First-principles data

compound; system; functional; remark; common logarithm of the net per-site reaction rate in s⁻¹ at 150 °C, competition from other reactions ignored; common logarithm of the net per-site reaction rate in s⁻¹ at 250 °C, competition from other reactions ignored; common logarithm of the net per-site reaction rate in s⁻¹ at 350 °C, competition from other reactions ignored; common logarithm of the net per-site reaction rate in s⁻¹ at 450 °C, competition from other reactions ignored
methylated a-SiO2 (SiOCH model, 2.8 Si-CH3/nm², 1.4 OH/nm²) after the reaction O-H* + WF6 → O-WF5* + HF; reaction WF5* + H2 → WHF4* + HF, cell footprint 1.45 nm², gas pressure set to 10 Pa; transition-state theory on ωB97M-V//r2SCAN+rVV10; "not checked against measurements; one patch of a glass that a learned potential made; the slab may have a lower form"; -19.6; -15.4; -12.6; -10.6